crystal, system, functional, remark, result
N interstitial close to the Si(001)/Si4O5N2 interface, "interface 2, 1.5 Å deep in Si, 3 bonded Si neighbours when charged +1, 2 when charged -1", HSE06, one site in one model; includes a wider rearrangement of the stack; its rebonding leaves an atom further out short of a bond; the defect moves or rebonds away from this site; this method missed its lab check; includes rebonding, "ε_vert(0→+1) − E_V(Si) 0.09 eV; E(q = +1, geometry of q = 0) − E(q = +1, relaxed geometry) 0.56 eV; mass-weighted distortion ΔQ (+1/0) 9.7 amu^½ Å"
Hf_Si in the vicinity of the HfO2/Si(001) interface, "1.3 Å into the Si from interface 2, the lower (001) face of Si against HfO2, at a site bonded to 4 Si", HSE06, one site in one model; a metastable level; includes a wider rearrangement of the stack; not converged with the cell's size; its depth differs with its charge; includes rebonding, "ε_vert(+2→+1) − E_V(Si) 1.35 eV; E(q = +1, geometry of q = +2) − E(q = +1, relaxed geometry) 0.21 eV; ε_vert(+1→+2) − E_V(Si) 0.59 eV; E(q = +2, geometry of q = +1) − E(q = +2, relaxed geometry) 0.54 eV; mass-weighted distortion ΔQ (+2/+1) 6.4 amu^½ Å"